[PBEsol+DMFT] tetragonal ScRuZn5 (P4/mmm, No. 123), +2.4% (001) biaxial strain: calculated band gap = 0.0 eV
[MVS] tetragonal chromium(III) nitride (I4/mmm, No. 139), +1% (110) biaxial strain: net moment = 0.0 μB/atom
[SevenNet-0 (machine-learned potential)] monoclinic Mo2PtSe6 (C2/m, No. 12) (remark: doubtful: it includes the strain energy of another functional's geometry): energy of formation = -0.5 eV/atom
[EAM (force field)] D019 trititanium aluminide, -1% (11-20) biaxial strain: energy relative to the unstrained cell = 2.343 meV/atom, mean in-plane stress, positive in tension = -2.175 GPa
[PET-OMAD-S (machine-learned potential)] ZrPdGe (P-6m2): energy of formation = -0.9 eV/atom
[DFT (PBEsol)] hexagonal Mg3Y3PtCu2 (P-62m, No. 189): volume = 21 Å³/atom
[DFT (PBEsol)] orthorhombic SrN6 (Fddd, No. 70): calculated smallest direct gap = 3.653 eV
[r2SCAN meta-GGA] tetragonal V8Au (I4/mmm, No. 139), uniaxially strained by +1% along [001]: density of states within about 0.2 eV of the Fermi level = 0.954 states/eV per atom, energy relative to the unstrained cell = 0.730 meV/atom, uniaxial stress, positive in tension = 1.810 GPa